Computed values

| Crystal | System | Functional | Quadrupole coupling constant CQ(²⁷Al) [MHz] | net unpaired spin inside the atomic Voronoi polyhedron [electrons] |
|---|---|---|---|---|
| AlN | nearest-neighbor Ga(Al)–V(Al) pair, charge 0, spin 3/2, about Cs symmetry, nucleus: Al with 4 N at 1.86 to 1.89 Å, 1.86 Å from the atom with the most spin, mean of 2 alike, the lower in isotropic coupling's size of 2 such | r2SCAN on HSE06 geometries | -2.76 | -0.002 |